DFT results

crystal & space group & case & method & mean distance to the nearest neighbour [Å] & shortest distance from In to its first shell of neighbours [Å] & longest distance from In to its first shell of neighbours [Å] \\
\hline
AlIn$_{2}$Se$_{4}$ & I$\bar{4}$ & +1.5% biaxial (001) strain at constant perpendicular cell length & DFT (r2SCAN) & 2.500 & 2.615 & 2.850 \\